Computed values

formula; case; theory; remark; result
amorphous Si₃N₄ with surface densities of 4.3 NH₂ and 4.3 NH per nm²; "HfCl4 adsorbed on a full inhibitor layer of benzotriazole (bound by benzotriazole + NH2* → C6H4N3* + NH3; 3.4 per nm²), less one molecule per cell,, surface cell area 1.16 nm², p = 10 Pa"; transition-state theory on r²SCAN+rVV10; "not checked against measurements; one patch of a glass that a learned potential made; the slab has a lower form; with estimated vibrations"; log10 of the equilibrium fractional coverage by the intact molecule, ignoring reactions (250 °C) -2.2
α-cristobalite SiO₂(101) slab with single (Q3) silanols at a coverage of 4.9 nm⁻²; "C atom (in C6H18HfN3OZn; bonded to 3 H and N; one of 6 alike) of the adsorbed product of the step Zn-O-H* + Hf(NMe2)4 → Zn-O-Hf(NMe2)3* + HNMe2 (earlier: ZnMe2 binds at O-H and loses Me as CH4, then H2O replaces the grafted group's Me with OH, releasing CH4), 0.61 nm⁻² coverage"; r²SCAN+rVV10; the product may have lower forms; "shortest bond length C-H 1.09 Å; longest bond length C-H 1.10 Å; bond length C-N 1.45 Å; height above the adsorbate-free surface's top heavy atom 5.9 Å"
indium gallium oxide (amorphous, 2 In per 1 Ga); "O atom (bonded to 1 In and 2 Ga; 2.93 Å from the defect) at an O vacancy holding one H (charge +1; as H on metal; the missing O was bonded to 1 In and 2 Ga; nearest metals Ga at 2.1 Å, Ga at 2.5 Å, In at 3.1 Å, Ga at 3.2 Å and Ga at 3.6 Å)"; DFT-r2SCAN; "such values missed their lab check; a learned potential made the glass"; "quadrupole coupling C_Q of ¹⁷O 6.91 MHz; field-gradient asymmetry η 0.15"
amorphous InGaZnO4; "In atom (bonded to 5 O; to 6 O without the defect; 2.37 Å from the defect) at an O vacancy holding one H (charge -1; as H on metal; the missing O was bonded to 2 Ga and 1 Zn; nearest metals In at 2.0 Å, In at 2.1 Å, In at 2.4 Å, Ga at 2.8 Å and Ga at 3.5 Å)"; DFT-r2SCAN; "such values missed their lab check, which had only other elements; a learned potential made the glass; it may ionize in a larger cell; metals trap two of the electrons, and in HSE06 such forms are almost never as stable as charge +1"; "quadrupole coupling C_Q of ¹¹⁵In -346 MHz; field-gradient asymmetry η 0.29"
aqueous oxidation of the Si-Si bond of Si(OSiH3)2(SiH3)-SiH3 (a cluster model of silicon under its native oxide) by H2O2; multistep oxidation in 1 M etchant with 3 extra explicit solvent waters; LC-ωPBE-D3(BJ)/SMD//B3LYP-D4; this method missed its lab check; "Gibbs energy of the reactant complex relative to the separated reactants (25 °C) 33.7 kJ/mol; Gibbs energy of the intermediate relative to the separated reactants (adduct, 25 °C) 72.6 kJ/mol; Gibbs energy of the second transition state relative to the separated reactants (Si-O forms, Si-Si breaks, O-O breaks and H transfer, 25 °C) 118.7 kJ/mol; Gibbs energy of the product complex relative to the separated reactants (25 °C) -509.0 kJ/mol"
gaseous GeBrI; name: bromoiodogermylene; ωB97M-V//ωB97X-D3(BJ); not checked against measurements; "adiabatic ionization energy 9.26 eV; adiabatic electron affinity 1.77 eV"
reaction Al(CH2CHCH2)(N(CH3)2)* → Al(N(CH3)2)* + CH2CHCH2* on Al/Rh-terminated RhAl(110); -; RPBE//rev-vdW-DF2; this method puts whole depositions too far uphill; reaction energy (each species adsorbed separately) -0.45 eV
the gas-phase reaction Al(C2H5)I2 → Al(C2H5)I + I; -; r²SCAN-D4//PBE0-D3(BJ); not checked against measurements; reaction enthalpy at 298 K 330.7 kJ/mol